When the gas-phase dissociative electron attachment e⁻ + InBr3(CO) → InBr2(CO)⁻ + Br is calculated with r²SCAN-D4//ωB97X-D3(BJ) (remark: not checked against measurements), the thermodynamic threshold energy at 0 K is 0.13 eV.